antiphase boundary on (0 1 1) with displacement vector 1/2[1 0 0] in fluorite CoSi2; PBEsol + Landauer transport (remark: the same calculation in r2SCAN missed its lab check on pure metals' clean boundaries); areal resistance 1.27 fΩ m²; average probability of electron reflection 50.6 %; Landauer conductance per unit area 0.3975 ×10¹⁵ S/m²
atomic silicon adsorbed on molybdenum (110) with bromine preadsorbed at 6.2 atoms/nm², 1.12 nm² cell; r2SCAN+rVV10//rev-vdW-DF2 (remark: the same calculation in rev-vdW-DF2 missed its lab check on clean surfaces); formation energy relative to SiH4(g) and H2(g) -0.48 eV; ΔE_ads relative to the clean surface (positive = weaker adsorption) 0.72 eV